1. SrN3Cl (P21/m): BEEF-vdW heat of formation -0.95 eV atom⁻¹
2. Rb2SrSnPbSe4 (Cm): PET-MAD-S 1.6 (machine-learned potential) heat of formation -1.25 eV atom⁻¹
3. Mo3VSi4 (Pmmm): HSE06 heat of formation -0.11 eV atom⁻¹
4. RbKBi2F8 (C2/m): r²SCAN+D3(BJ) (remark: doubtful: it includes the strain energy of another functional's geometry) heat of formation -2.78 eV atom⁻¹
5. NaBaLaWO6 (F-43m): BLYP (remark: doubtful: it includes the strain energy of another functional's geometry) heat of formation -2.71 eV atom⁻¹
6. LiCd2GaTe4 (I-42m): SCAN+rVV10 heat of formation -0.55 eV atom⁻¹
7. TaAlRu3 (Cmcm): optB88-vdW (remark: doubtful: it includes the strain energy of another functional's geometry) heat of formation -0.39 eV atom⁻¹
8. Co2Sn3Ge (Pn-3m): LDA heat of formation -0.15 eV atom⁻¹
9. In2AsSb (Pmn21): WC (remark: doubtful: it includes the strain energy of another functional's geometry) heat of formation -0.13 eV atom⁻¹
10. TaRu3Si2 (P4/mmm): PET-OMat-S (machine-learned potential) heat of formation -0.54 eV atom⁻¹
11. TaPt (P4/mmm): SCAN (remark: doubtful: it includes the strain energy of another functional's geometry) heat of formation -0.84 eV atom⁻¹
12. In2NAs (Pmc21): r²SCAN-L heat of formation -0.09 eV atom⁻¹
13. BaLa2Se3 (P-3m1): optB88-vdW heat of formation -2.16 eV atom⁻¹
14. MgSc2SiO6 (R3): vdW-DF-C09 (remark: doubtful: it includes the strain energy of another functional's geometry) heat of formation -3.49 eV atom⁻¹
15. Na4SSe (P4/mmm): r2SCAN heat of formation -1.28 eV atom⁻¹
16. HfV3CN2 (Imm2): MACE-MPA-0 (machine-learned potential) heat of formation -0.87 eV atom⁻¹
17. Ti3InZn2 (P4/mmm): PET-OMAD-S (machine-learned potential) heat of formation -0.22 eV atom⁻¹
18. SnSi6C2Ge5 (R3m): HSE06 heat of formation 0.29 eV atom⁻¹
19. Al3PSb2 (P3m1): HSE06 (remark: doubtful: it includes the strain energy of another functional's geometry) heat of formation -0.35 eV atom⁻¹
20. ZrCuGa (F-43m): PET-OMat-S (machine-learned potential) heat of formation -0.37 eV atom⁻¹
21. MgZnGe2P4 (I-4): AM05 (remark: doubtful: it includes the strain energy of another functional's geometry) heat of formation -0.23 eV atom⁻¹
22. BaRhAu2 (R-3m): MACE-MPA-0 (machine-learned potential) heat of formation -0.34 eV atom⁻¹
23. CsAgPtF6 (P312): rev-vdW-DF2 heat of formation -1.73 eV atom⁻¹
24. W4Ti3 (R3m): HSE06 heat of formation 0.02 eV atom⁻¹